DFT results

r2SCAN predicts that TaSi4C5 [#156] has a near-Fermi-level density of states (DOS, window half-width ≈ 0.2 eV) of 0.245 states/eV per atom.